Calculated properties

Task: estimate the r2SCAN result for Cs2TeAt6 [Fm-3m].
Answer: volume 50.0 Å³ per atom